DFT results

a-SiO<sub>2</sub> (4.1 OH/nm²), reaction [C4H9O3P]H* + RuO4 → [C4H9O3P]ORuO2(OH)* at a full inhibitor layer of butylphosphonic acid (bound by BuPO3H2 + OH* → PC4H10O3* + H2O; 3.4 per nm²), 1.45 nm² of surface per supercell by HSE06-D3(BJ)//r2SCAN+rVV10 (remark: not checked against measurements; one patch of a glass that a learned potential made; the slab has a lower form) => energy change of reaction from isolated reactants to adsorbed products -2.01 eV